[DFT (r2SCAN)] cubic Na3AgBr3I [Pm-3m] (remark: doubtful: the cell and its end members may not have kept one structure): ΔE_mix vs. Pm-3m Na4Br3I and Pm-3m Ag4Br3I = 23.69 meV atom⁻¹